According to HSE03, the (0 1 0) anticotunnite Cs₂S surface (13.2 Å film) has an electron affinity χ of 1.08 eV.
According to N12-SX, CuFeAg₂As₂O₈ (P4̄, No. 81) has a maximum local spin moment of 3.591 Bohr magnetons.
At the DFT-LDA level, a Te_S center in ZnCu₂AsS₄ (I4̄2m, No. 121) (1 in 16) shows a density of electronic states g(E) within roughly 0.4 eV on either side of the Fermi level of 0.380 states/eV per atom.
According to SG4, a slab cut parallel to the (112̄0) plane of KCs₂I₃ (about 10 Å thick ({110} on the underlying cubic axes), with Tl for the outermost Cs) has an electron affinity χ of 2.26 eV.
According to DFT-LDA, a 2D form of MoZrPdSe₆ (Cm, No. 8) (1 layer) (remark: doubtful) has a work function φ of 5.74 eV.
According to r2SCAN meta-GGA, a neutral Sn-on-Pd antisite (next to 10 Pd and 2 Sn) in Pd5Sn (R32) (24-atom cell, Sn-rich) has a formation energy of -1.15 eV.
According to DFT (PBEsol), a neutral v_Cl center in a sheet of LuHCl (24-atom cell, from the pure elements) has a formation energy of 4.16 eV.
At the DFT (PBEsol) level, the (110) surface of Ca2Ta2O7 (C2/m) (5.4 Å film) shows an electron affinity χ of 2.92 eV.